First-principles data

| Formula | Symmetry | Case | Method | Remark | A<sub>iso</sub>(¹³C) [MHz] | Dipolar ¹³C hyperfine coupling constant T (A∥ = a<sub>iso</sub> + 2T) [MHz] | Voronoi atomic spin population ρ [electrons] | Atomic s spin population ρ<sub>s</sub> (PAW sphere) [electrons] | Spin-up minus spin-down p occupation in the atom's PAW sphere [electrons] |
|---|---|---|---|---|---|---|---|---|---|
| diamond cubic Si | Fd-3m | C on Si's site next to a vacancy of Si, charge +1, spin 1/2, about C3v symmetry, nucleus: C with 3 Si at 1.91 Å, part of the defect and with the most spin | HSE | sensitive to the k-mesh | 71.7 | 49.1 | 0.564 | 0.020 | 0.281 |
| diamond (carbon) | - | magnesium on a lattice site (MgC), charge +1, spin 3/2, about Td symmetry, nucleus: C with 4 C at 1.52 to 1.54 Å, 3.69 Å from the atom with the most spin, mean of 12 alike | HSE | - | 1.87 | 0.57 | 0.010 | 0.001 | 0.006 |